According to PBEsol, the RbFeS2(001) surface in #15 (9.5 Å thick) has an electron affinity of 4.39 eV.

At the PBEsol level, the B2PAs(110) surface in #122 (8.2 Å thick) shows an electron affinity of 5.01 eV.

At the HSE06 level, the Ag2S3(100) surface in #43 (6.0 Å thick) shows an electron affinity of 4.42 eV.

According to HISS+SOC, the RbNa2AuO2(001) surface in #58 (10.1 Å thick) has an electron affinity of 1.69 eV.

According to r2SCAN, a sheet of Zr2Sn3S5Se5 in Cm (2 layers) has an electron affinity of 5.94 eV.

According to r2SCAN, the CsYMnBr6(11-20) surface in #149 (3.5 Å thick) has an electron affinity of 2.86 eV.

According to r2SCAN, a two-dimensional structure of Bi2In2Sb2Te9 has an electron affinity of 4.74 eV.

At the PBEsol level, the (11-20) surface of Cs2Y2S3Te in P3m1 (4.1 Å film) shows an electron affinity of 2.39 eV.

According to r2SCAN+D3(BJ)-ATM, the CdHg2Se2Te(110) surface in #36 (6.6 Å thick) has an electron affinity of 4.11 eV.

At the vdW-DF-cx level, the AgGe2As3(010) surface in #9 (12.2 Å thick) shows an electron affinity of 4.57 eV.

According to PBEsol, the CaO2(100) surface in #33 (14.0 Å thick) has an electron affinity of 1.44 eV.

At the PBEsol level, the (100) surface of Mg2MnSe3 in Imm2 (8.4 Å film) (remark: not the ground state) shows an electron affinity of 4.17 eV.

According to GAM, the K2PdF3Br(010) surface in #38 (19.8 Å thick) has an electron affinity of 3.95 eV.

At the HSE06 level, the Al2BAs3(100) surface in #119 (3.8 Å thick) shows an electron affinity of 3.61 eV.

At the HSE12 level, the K2MnGeF6(10-10) surface in #148 (7.0 Å thick) shows an electron affinity of 0.93 eV.

According to mBEEF, the K2CdSnS4(100) surface in #5 (7.1 Å thick) has an electron affinity of 3.59 eV.